DFT (PBEsol) gives GeSi3C4 (Pm) a density of states within about 0.2 eV of the Fermi energy of 0.267 states/eV per atom.

DFT (PBEsol) predicts that GaIn2 (P-3m1) has a density of states within about 0.2 eV of the Fermi energy of 0.385 states/eV per atom and a mean Fermi speed of 13.27 10⁵ m/s.

DFT (PBE) gives a freestanding sheet of HfSn₂Te₃S₂Se (-1% biaxial strain in its plane) a density of states within about 0.2 eV of the Fermi energy of 0.212 states/eV per atom, an E_strained − E_unstrained of 1.851 meV per atom and an avg. in-plane σ_2D (tension > 0) of -0.691 N/m.

DFT-LDA gives ordered PtGe₀.₅Si₀.₅ (P2₁) a density of states within about 0.2 eV of the Fermi energy of 0.231 states/eV per atom.

r2SCAN+rVV10 gives GaBP₂ (P3̄m1) (on the lattice of AlBP2) a density of states within about 0.2 eV of the Fermi energy of 0.281 states/eV per atom.

DFT (PBE) gives PtPdNi2Si4 (Pm) (+2% biaxial strain in the (001) plane, other dimensions held) a density of states within about 0.2 eV of the Fermi energy of 0.300 states/eV per atom, an E_strained − E_unstrained of 11.75 meV per atom and an average in-plane normal stress (+ tensile, − compressive) of 6.577 GPa.

DFT (PBEsol) predicts that V3Al (Pm-3n) (spins ferromagnetic) has a density of states within about 0.2 eV of the Fermi energy of 1.869 states/eV per atom, a spin polarization near E_F of 1.59 % and a maximum spin magnetic moment on a single atom of 0.117 Bohr magnetons.

DFT (PBE) predicts that TaNb₂C₃ (Immm) (+1.5% biaxial strain in the (001) plane) has a density of states within about 0.2 eV of the Fermi energy of 0.354 states/eV per atom, an E_strained − E_unstrained of 9.905 meV per atom and an average in-plane normal stress (+ tensile, − compressive) of 9.239 GPa.

DFT (PBE) predicts that B₂Al₂Sb₃As (R3m) has a density of states within about 0.2 eV of the Fermi energy of 0.087 states/eV per atom.

DFT (PBEsol) gives a freestanding sheet of YVS₆ (+1.2% biaxial strain in its plane) (remark: doubtful: the average over energy may be far from the value at the Fermi level itself, and can even change the other way) a density of states within about 0.2 eV of the Fermi energy of 0.306 states/eV per atom.

TPSS gives W3Zr2Si4 (C2/m) a density of states within about 0.2 eV of the Fermi energy of 0.555 states/eV per atom.

DFT (PBEsol) predicts that tetragonal Mo2B (I4/mcm) has a density of states within about 0.2 eV of the Fermi energy of 0.699 states/eV per atom.